{"compound": "tetragonal Mn2 Ni9 W1", "space_group": "#123", "system": "(1 0 1) face", "method": "DFT-r2SCAN", "surface energy [J/m2]": 2.7}
{"compound": "orthorhombic Ag2 Se1 Si1 Te2", "space_group": "#36", "system": "(1 0 1) face", "method": "DFT-r2SCAN", "surface energy [J/m2]": 0.2}
{"compound": "ZrSn2Se4", "space_group": "Pbam", "system": "(210) surface", "method": "r2SCAN+rVV10", "surface energy [J/m2]": 0.2}
{"compound": "chalcopyrite silver gallium selenide", "space_group": "#122", "system": "(2 1 1) face", "method": "r2SCAN+rVV10", "surface energy [J/m2]": 0.6}
{"compound": "trigonal Ba1 O3 Sr2", "space_group": "#164", "system": "(10-11) face", "method": "DFT-r2SCAN", "surface energy [J/m2]": 0.7}
{"compound": "cubic Pt1 Y4 Zn1", "space_group": "#216", "system": "(1 1 1) face", "method": "DFT-r2SCAN", "surface energy [J/m2]": 1.1}
{"compound": "rhombohedral Mo3 Nb4 Ti1", "space_group": "#166", "system": "(10-10) face", "method": "DFT-PBEsol", "surface energy [J/m2]": 2.9}
{"compound": "orthorhombic Nb1 O4 Rb1 Tl2", "space_group": "#44", "system": "(1 1 0) face", "method": "DFT-r2SCAN", "surface energy [J/m2]": 0.3}